DFT results

V$_{2}$Si$_{2}$O$_{7}$ (Fd$\bar{3}$m, cubic) by r2SCAN+rVV10 → K$_{0}$ 288 GPa
Li2Ni2Si (R-3m) by r2SCAN → K$_{0}$ 74 GPa